Computed values

Compound	Space group	Method	Result
LuTi2Ga4	I4/mmm	r2SCAN meta-GGA	11 component of the elastic stiffness tensor in Voigt notation 196 GPa; 12 component of the elastic stiffness tensor in Voigt notation 87.9 GPa; 13 component of the elastic stiffness tensor in Voigt notation 53.8 GPa; 33 component of the elastic stiffness tensor in Voigt notation 176 GPa; 44 component of the elastic stiffness tensor in Voigt notation 54.9 GPa; 66 component of the elastic stiffness tensor in Voigt notation 104 GPa
La-Pd-Zn compound La$_2$PdZn$_2$	C2/m	r2SCAN meta-GGA	11 component of the elastic stiffness tensor in Voigt notation 88.1 GPa; 12 component of the elastic stiffness tensor in Voigt notation 48.5 GPa; 13 component of the elastic stiffness tensor in Voigt notation 42.2 GPa; 22 component of the elastic stiffness tensor in Voigt notation 90.0 GPa; 23 component of the elastic stiffness tensor in Voigt notation 55.8 GPa; 33 component of the elastic stiffness tensor in Voigt notation 83.2 GPa